Within DFT (LDA), cubic Co₇Au (Fm3̄m) is found to have a density of states within about 0.2 eV of the Fermi energy of 1.168 states/eV per atom, a spin polarization around the Fermi energy of -75.06 % and a largest local spin magnetic moment μ_spin of 1.631 Bohr magnetons.
tetragonal Ba₂Cu₂AsSbF₂ (P4mm) was studied in PET-MAD-S 1.6 (machine-learned potential) (remark: doubtful: it relaxed to a cell whose proportions differ from the given one's by over 8%), where its min. optical phonon freq. at Γ (imag. as negative) equals -28.90 cm-1.